Simulation summary

- Mn2Pd6Sb (C2/m): r2SCAN 3d-projected local density of states at the Fermi level per eV per manganese atom 0.23, 4d-projected local density of states at the Fermi level per eV per palladium atom 0.44, 5s-projected local density of states at the Fermi level per eV per antimony atom 0.091, 5p-projected local density of states at the Fermi level per eV per antimony atom 0.73
- GaNiFe2 (I4/mmm): r2SCAN 3d-projected local density of states at the Fermi level per eV per iron atom 1.16, 3d-projected local density of states at the Fermi level per eV per nickel atom 0.98, 4s-projected local density of states at the Fermi level per eV per gallium atom 0.053, 4p-projected local density of states at the Fermi level per eV per gallium atom 0.27
- HfRhSr2O6 (Fm-3m): r2SCAN 4d-projected local density of states at the Fermi level per eV per strontium atom 0.046, 4d-projected local density of states at the Fermi level per eV per rhodium atom 1.79, 5d-projected local density of states at the Fermi level per eV per hafnium atom 0.023, 2p-projected local density of states at the Fermi level per eV per oxygen atom 0.22
- SnPdCa (Pnma): r2SCAN 3d-projected local density of states at the Fermi level per eV per calcium atom 0.27, 4d-projected local density of states at the Fermi level per eV per palladium atom 0.17, 5s-projected local density of states at the Fermi level per eV per tin atom 0.034, 5p-projected local density of states at the Fermi level per eV per tin atom 0.53
- Co3Mg3Si8 (F-43m): r2SCAN 3d-projected local density of states at the Fermi level per eV per cobalt atom 0.55, 3p-projected local density of states at the Fermi level per eV per silicon atom 0.33
- Sc8CuSe3 (Pm): r2SCAN 3d-projected local density of states at the Fermi level per eV per scandium atom 1.01, 3d-projected local density of states at the Fermi level per eV per copper atom 0.13, 4p-projected local density of states at the Fermi level per eV per selenium atom 0.040
- AgCuBaSb2 (I-4m2): r²SCAN+rVV10 5d-projected local density of states at the Fermi level per eV per barium atom 0.35, 3d-projected local density of states at the Fermi level per eV per copper atom 0.077, 4d-projected local density of states at the Fermi level per eV per silver atom 0.050, 5s-projected local density of states at the Fermi level per eV per antimony atom 0.058, 5p-projected local density of states at the Fermi level per eV per antimony atom 0.38
- Ru4Tb3Si12 (Cmce): r2SCAN 5d-projected local density of states at the Fermi level per eV per terbium atom 0.31, 4d-projected local density of states at the Fermi level per eV per ruthenium atom 0.31, 3p-projected local density of states at the Fermi level per eV per silicon atom 0.11
- gamma-Zn8Cu5: r2SCAN 3d-projected local density of states at the Fermi level per eV per copper atom 0.042, 3d-projected local density of states at the Fermi level per eV per zinc atom 0.004
- Pd6LaCa8 (R-3): r2SCAN 3d-projected local density of states at the Fermi level per eV per calcium atom 0.26, 5d-projected local density of states at the Fermi level per eV per lanthanum atom 0.45, 4f-projected local density of states at the Fermi level per eV per lanthanum atom 0.062, 4d-projected local density of states at the Fermi level per eV per palladium atom 0.056
- AlZn2Ni2 (Imma): r2SCAN 3d-projected local density of states at the Fermi level per eV per nickel atom 0.50, 3d-projected local density of states at the Fermi level per eV per zinc atom 0.008, 3p-projected local density of states at the Fermi level per eV per aluminum atom 0.41
- Mg2Pd5 (C2/c): r2SCAN 4d-projected local density of states at the Fermi level per eV per palladium atom 0.32
- Co2USi2 (I4/mmm): r2SCAN 6d-projected local density of states at the Fermi level per eV per uranium atom 0.32, 5f-projected local density of states at the Fermi level per eV per uranium atom 1.11, 3d-projected local density of states at the Fermi level per eV per cobalt atom 0.45, 3p-projected local density of states at the Fermi level per eV per silicon atom 0.15
- Sn3ZnMg4 (P4/mmm): r2SCAN 3d-projected local density of states at the Fermi level per eV per zinc atom 0.005, 5s-projected local density of states at the Fermi level per eV per tin atom 0.073, 5p-projected local density of states at the Fermi level per eV per tin atom 0.44
- Mg7Sn (I4/mmm): r2SCAN 5s-projected local density of states at the Fermi level per eV per tin atom 0.041, 5p-projected local density of states at the Fermi level per eV per tin atom 0.30
- SnAu8Ca2 (C2/m): r2SCAN 3d-projected local density of states at the Fermi level per eV per calcium atom 0.28, 5d-projected local density of states at the Fermi level per eV per gold atom 0.081, 5s-projected local density of states at the Fermi level per eV per tin atom 0.070, 5p-projected local density of states at the Fermi level per eV per tin atom 0.63
- Ga2TaHf3 (Fmm2): r2SCAN 5d-projected local density of states at the Fermi level per eV per hafnium atom 0.69, 5d-projected local density of states at the Fermi level per eV per tantalum atom 0.80, 4s-projected local density of states at the Fermi level per eV per gallium atom 0.014, 4p-projected local density of states at the Fermi level per eV per gallium atom 0.27
- CuPd2MgH (P4/mmm): r2SCAN 4d-projected local density of states at the Fermi level per eV per palladium atom 0.067, 3d-projected local density of states at the Fermi level per eV per copper atom 0.052, 1s-projected local density of states at the Fermi level per eV per hydrogen atom 0.027
- AlAg3Y4 (Pmm2): r2SCAN 4d-projected local density of states at the Fermi level per eV per yttrium atom 1.15, 4d-projected local density of states at the Fermi level per eV per silver atom 0.050, 3p-projected local density of states at the Fermi level per eV per aluminum atom 0.67
- RhTa2Te6 (C2/m): r²SCAN+rVV10 4d-projected local density of states at the Fermi level per eV per rhodium atom 0.31, 5d-projected local density of states at the Fermi level per eV per tantalum atom 0.76, 5s-projected local density of states at the Fermi level per eV per tellurium atom 0.014, 5p-projected local density of states at the Fermi level per eV per tellurium atom 0.31
- Mo6AlSn (Pm-3): r2SCAN 4d-projected local density of states at the Fermi level per eV per molybdenum atom 0.65, 3p-projected local density of states at the Fermi level per eV per aluminum atom 0.13, 5s-projected local density of states at the Fermi level per eV per tin atom 0.010, 5p-projected local density of states at the Fermi level per eV per tin atom 0.12
- MgYBa2Te5 (Cmc21): r²SCAN+rVV10 5d-projected local density of states at the Fermi level per eV per barium atom 0.098, 4d-projected local density of states at the Fermi level per eV per yttrium atom 0.093, 5s-projected local density of states at the Fermi level per eV per tellurium atom 0.005, 5p-projected local density of states at the Fermi level per eV per tellurium atom 1.00
- Au4Ag3Ca2 (Fmmm): r2SCAN 3d-projected local density of states at the Fermi level per eV per calcium atom 0.29, 4d-projected local density of states at the Fermi level per eV per silver atom 0.046, 5d-projected local density of states at the Fermi level per eV per gold atom 0.046
- Au3Bi (P63/mmc): r2SCAN 5d-projected local density of states at the Fermi level per eV per gold atom 0.071, 6s-projected local density of states at the Fermi level per eV per bismuth atom 0.017, 6p-projected local density of states at the Fermi level per eV per bismuth atom 0.50
- Hf6Co16Ge7 (Fm-3m): r2SCAN 5d-projected local density of states at the Fermi level per eV per hafnium atom 0.32, 3d-projected local density of states at the Fermi level per eV per cobalt atom 0.43, 4s-projected local density of states at the Fermi level per eV per germanium atom 0.009, 4p-projected local density of states at the Fermi level per eV per germanium atom 0.15
- Sc2Ru5B4 (Pbam): r2SCAN 3d-projected local density of states at the Fermi level per eV per scandium atom 0.17, 4d-projected local density of states at the Fermi level per eV per ruthenium atom 0.36, 2p-projected local density of states at the Fermi level per eV per boron atom 0.066
- CrMn2Se4 (P1): r2SCAN 3d-projected local density of states at the Fermi level per eV per chromium atom 0.18, 3d-projected local density of states at the Fermi level per eV per manganese atom 0.099, 4p-projected local density of states at the Fermi level per eV per selenium atom 0.076
- Zn3Au4AgBa2 (P-4m2): r2SCAN 5d-projected local density of states at the Fermi level per eV per barium atom 0.60, 4d-projected local density of states at the Fermi level per eV per silver atom 0.033, 5d-projected local density of states at the Fermi level per eV per gold atom 0.056, 3d-projected local density of states at the Fermi level per eV per zinc atom 0.005
- Ta2MnNi9 (P4/mmm): r2SCAN 5d-projected local density of states at the Fermi level per eV per tantalum atom 0.24, 3d-projected local density of states at the Fermi level per eV per manganese atom 0.025, 3d-projected local density of states at the Fermi level per eV per nickel atom 0.096
- Ba2Pd6ZnIn (R-3): r2SCAN 5d-projected local density of states at the Fermi level per eV per barium atom 0.31, 4d-projected local density of states at the Fermi level per eV per palladium atom 0.28, 3d-projected local density of states at the Fermi level per eV per zinc atom 0.014, 5s-projected local density of states at the Fermi level per eV per indium atom 0.081, 5p-projected local density of states at the Fermi level per eV per indium atom 0.69
- Y2Pd4InSi3 (P-4m2): r2SCAN 4d-projected local density of states at the Fermi level per eV per yttrium atom 0.72, 4d-projected local density of states at the Fermi level per eV per palladium atom 0.27, 5s-projected local density of states at the Fermi level per eV per indium atom 0.042, 5p-projected local density of states at the Fermi level per eV per indium atom 0.31, 3p-projected local density of states at the Fermi level per eV per silicon atom 0.44
- Zn4Pt2Sc (P42/mnm): r2SCAN 3d-projected local density of states at the Fermi level per eV per scandium atom 0.98, 5d-projected local density of states at the Fermi level per eV per platinum atom 0.16, 3d-projected local density of states at the Fermi level per eV per zinc atom 0.009